DFT results

At the DFT (r2SCAN) level, Ti6NbMo2 [P-3m1] shows a shortest Ti–Mo distance of 2.45 angstrom and a shortest Ti–Nb distance of 2.56 angstrom.